r2SCAN+rVV10 predicts that single Re atom on freestanding graphene with an alternating N/O-substituted divacancy of 4 rim atoms (where it lands) has a Bader charge of Re of 1.51 e, a Hirshfeld moment of Re of 2.28 μB, a net spin moment of 3 μB, a shortest Re-O distance of 1.94 Å, a shortest Re-C distance of 2.00 Å and a shortest Re-N distance of 2.06 Å. r2SCAN gives Re_Ta substitutional defect in amorphous Ta50Si20N30 (mean over sites) (remark: a learned potential made the glass) a Bader charge of Re of -0.11 e, a Bader volume of Re of 18.1 Å³, a magnetic moment of Re of 0 μB and a distance from Re to its nearest atom of 2.10 Å.